Simulation summary

compound & symmetry & method & formation enthalpy [eV per atom] \\
\hline
lutetium niobium germanide (LuNbGe) & No. 62 & r²SCAN & -0.6 \\
YSi5 & R-3m & r²SCAN & -0.3 \\
TiSiB & No. 47 & r²SCAN & -0.7 \\
HfNb3S2 & Pmma & r²SCAN & -0.9 \\